First-principles data

Q: What does ωB97M-V/SMD//B3LYP-D4 with no outer waters give for [ReO3(HO2)(H2O2)(H2O)](aq) (distorted octahedral, singlet, ligand bound by 1 O and 1 OH, protonated at O ×2 and coordinated O; ligand, in any protonation state: peroxide)?
A: The Re partial atomic charge (IAO) is 2.19 e, the IAO charge on the HO2 ligand is -0.46 e, the IAO charge on the H2O2 ligand is 0.05 e, the average IAO charge per oxo ligand is -0.65 e, the net charge on the water ligand from IAO population analysis is 0.17 e and the IAO charge on the most positive H is 0.444 e.

Task: estimate the ωB97M-V/SMD//B3LYP-D4 with no outer waters result for [ReO2F3(HF)](aq) (distorted octahedral, S = 0).
Answer: Re partial atomic charge (IAO) 2.40 e, average net charge per F ligand from IAO population analysis -0.51 e, IAO charge on the HF ligand 0.06 e, average IAO charge per oxo ligand -0.46 e and IAO charge on the most positive H 0.525 e